Calculated properties

Calculations on MgBe5P4 in P2/m, monoclinic with diffusion Monte Carlo on cohesion (with LDA's fixed nodes) yield a DMC cohesive energy of 3.59 eV/atom.
Calculations on LiAsF6 in Fm-3m, cubic with r2SCAN meta-GGA yield a crystallographic density Dx of 3.08 g cm⁻³ and a cohesive energy of 3.79 eV/atom.
With DFT (PBE), we obtain for ordered In0.5Al0.5F2 in C2221, orthorhombic an E_f of -2.86 eV/atom.
With r2SCAN meta-GGA, we obtain for SnAs2 in P-3m1, trigonal a shear elastic modulus of 28 GPa and a Young modulus of 74 GPa.
With r2SCAN meta-GGA, we obtain for BaV2N4 in I-4, tetragonal an E_f of -1.14 eV/atom.
Calculations on monoclinic LiVO3 in C2/c with r2SCAN+U yield an E_f of -2.41 eV/atom.
With DFT (PBE), we obtain for Sr2RhH5 in P4/nmm, tetragonal a calculated bandgap of 0.65 eV.
Calculations on DyPdSn2 in Cmcm, orthorhombic with DFT (PBE) yield an E_f of -0.68 eV/atom.
With r2SCAN meta-GGA, we obtain for Li3TcO5 in P-1, triclinic an E_f of -1.89 eV/atom.
With r2SCAN meta-GGA, we obtain for Mn3Cu6Ge4 in P6/mmm a maximum on-site magnetic moment of 4.09 μB, a Js of 0.24 T, an absolute spin polarisation at the Fermi level of 10 % and an E(lowest non-FM order) − E(FM) of -107.2 meV per magnetic atom.
With DFT (PBEsol), we obtain for Sc4Ta3N5 in P-3m1, trigonal a spin polarization P of the electric current (P < 0 for minority spin) of 0.0 %.
With DFT (PBE), we obtain for ThRh3CdS2 in R-3m, rhombohedral a crystallographic density Dx of 8.87 g cm⁻³, an energy above the convex hull of competing phases of 100 meV per atom, a cohesive energy of 5.13 eV/atom and a DOS at the Fermi level of 0.39 per eV per atom.
Calculations on YbMnB4 in Cmmm, orthorhombic with r2SCAN meta-GGA yield a total magnetic moment per atom of 0.00 μ_B/atom.
Calculations on CaCoTc2O6 in R3, rhombohedral with r2SCAN+U yield a total magnetic moment per atom of 0.00 μ_B/atom.
With r2SCAN+U+rVV10, we obtain for MnC2O4·2H2O in C2/c an E_f of -1.32 eV/atom.
With DFT (PBEsol), we obtain for CrCoSi in P3m1, trigonal a total magnetic moment per atom of 0.33 μ_B/atom.